Within LDA, Ba3SrSc2Nb2O12 (P4mm) (remark: doubtful: it includes the strain energy of another functional's geometry) is found to have an energy of mixing from Ba2ScNbO6 and Sr2ScNbO6 in the P4/mmm structure of 0.193 meV/atom.